{"formula": "zinc blende SnC", "case": "(110) face, slab thickness 5.3 Å, H-passivated", "xc": "HSE06+D3(BJ)", "EA [eV]": 2.07}
{"formula": "Zn2STe", "sg": "P3m1", "case": "(11-20) face, slab thickness = 8.1 Å", "xc": "revPBE", "EA [eV]": 3.33}
{"formula": "ZrHfS4", "sg": "P21/c", "case": "(010) face, slab thickness = 6.3 Å", "xc": "HSE06@PBE", "EA [eV]": 4.08}
{"formula": "ZrTiO4", "sg": "C2/m", "case": "(100) surface, 15.4 Å film", "xc": "DFT-PBE", "EA [eV]": 4.08}